DFT results

1. TiPtNiZn (I$\bar{4}$m2), neutral Ti-on-Zn antisite (Ti$_\text{Zn}$), 32 atoms/cell: HSEsol (remark: doubtful: the average over energy may be far from the value at the Fermi level itself, and can even change the other way) density of states within about 0.4 eV of the Fermi level 0.278 states/eV per atom
2. Ta$_3$S$_2$ (I4/mmm), W incorporated on the Ta sublattice (W$_\text{Ta}$) (10-fold site), 1 out of 15: rVV10 density of states within about 0.4 eV of the Fermi level 0.515 states/eV per atom
3. HfTi$_3$VN$_5$ (Cm), neutral O at an interstitial site (O$_\text{i}$), 30 atoms/cell: r²SCAN density of states within about 0.4 eV of the Fermi level 0.381 states/eV per atom
4. ordered W$_{0.8}$Mo$_{0.2}$Si$_2$ (Immm), neutral W vacancy (V$_\text{W}$) (site 1 of 2), 30 atoms/cell: GGA-PBEsol density of states within about 0.4 eV of the Fermi level 0.168 states/eV per atom
5. YNi$_2$Zn$_3$ (P6/mmm), Sr incorporated on the Y sublattice (Sr$_\text{Y}$), 1 out of 6: HSE06 density of states within about 0.4 eV of the Fermi level 0.438 states/eV per atom
6. Nb$_6$PtAg (Pm$\bar{3}$): r2SCAN+rVV10 density of states within about 0.4 eV of the Fermi level 1.010 states/eV per atom
7. MgCu$_2$Zn$_4$ (I4/mmm), neutral Cu vacancy (V$_\text{Cu}$), 28 atoms/cell: r2SCAN+D3(BJ)-ATM density of states within about 0.4 eV of the Fermi level 0.291 states/eV per atom
8. Ta$_2$Mo$_2$CN$_3$ (P3m1), W incorporated on the Mo sublattice (W$_\text{Mo}$) (next to 3 C and 3 N), dopant: W, 12.5%: r²SCAN (remark: doubtful: the cells may differ in a second way, such as a distortion that only some of them made, so their differences needn't come from the stated change) density of states within about 0.4 eV of the Fermi level 0.306 states/eV per atom
9. NbHfK2O6 (Fm-3m, no. 225), K-site Ba, site fraction 1/8: BEEF-vdW density of states within about 0.4 eV of the Fermi level 0.438 states/eV per atom
10. 2H-NbSe2 (P63/mmc), Cl substituting for Se, 1 in 16: GFN1-xTB (tight binding) (remark: doubtful: the cells may differ in a second way, such as a distortion that only some of them made, so their differences needn't come from the stated change) density of states within about 0.4 eV of the Fermi level 1.016 states/eV per atom
11. Sn$_4$Cd$_2$Te$_3$S$_3$ (Amm2): LDA density of states within about 0.4 eV of the Fermi level 0.197 states/eV per atom
12. Mn$_3$PtN (P$\bar{4}$m2), neutral Mn vacancy (V$_\text{Mn}$) (site 2 of 2), 40 atoms/cell: GGA-PBEsol density of states within about 0.4 eV of the Fermi level 0.743 states/eV per atom, spin polarisation near the Fermi level -1.45 %, net spin moment of the cell 3.403 μB, largest spin moment on one atom 2.649 μB